Task: estimate the MACE-MPA-0 (machine-learned potential) result for Ag2Ni3Co (P2/m).
Answer: lowest optical phonon frequency at Γ (imaginary shown as negative) 69.78 cm⁻¹